Calculated properties

1. Hf2NbGe (P4/mmm), neutral Hf-on-Ge antisite, 32-atom cell: r²SCAN mean outward relaxation of the nearest neighbours around the defect 0.067 Å, maximum atomic displacement in the host lattice 0.124 Å
2. Sr3In4O9 (R32): PBEsol heat of formation -2.09 eV atom⁻¹
3. ordered CsYS1.5Te0.5 (P3m1), (11-20) surface plane, 4.1 Å thin film: HSE06 theoretical energy band gap 3.25 eV
4. CaRh2GeP (I4mm), (100) surface plane, 6.0 Å thin film: PBEsol (remark: doubtful) electronic density of states near the Fermi level (within about 0.2 eV) 0.488 states/eV per atom
5. Ca2AsI (R-3m), (11-20) surface plane, 4.3 Å thin film: HSE06 specific surface energy 0.58 J/m2
6. FeCo4Ni (P3m1), (11-20) surface, 7.4 Å film: r²SCAN vacuum work function 4.30 eV
7. Hf2NbCN2 (I4mm): rMS-RPBEl (remark: doubtful: it includes the strain energy of another functional's geometry) heat of formation -1.21 eV atom⁻¹
8. tetragonal HfO2, (101) surface plane, 14.6 Å thin film: HSE06 average distance from each atom to its closest neighbor 2.065 Å, separation of the film's two opposite outermost atomic planes 13.35 Å, minimum interatomic distance 2.038 Å
9. La5Si3O (P6_3/mcm), Cl_O defect, sublattice concentration 1/4: PBEsol electronic density of states near the Fermi level (within about 0.4 eV) 0.742 states/eV per atom
10. Mg5Cu, film, in (10-10) orientation,, approximately 9 Å in thickness, {11-20}-oriented in the parent hexagonal frame, silver in place of the outermost magnesium: optB88-vdW (remark: doubtful) vacuum work function 4.24 eV
11. ordered InSbSe0.5S0.5 (Pm): HSE06+D3 mean S–neighbor distance (3 nearest neighbors) 2.528 Å
12. YScAlN3 (P3m1): r²SCAN theoretical largest spacing between adjacent energy levels near the Fermi level 0.471 eV, theoretical electronic gap between occupied and empty levels 0.471 eV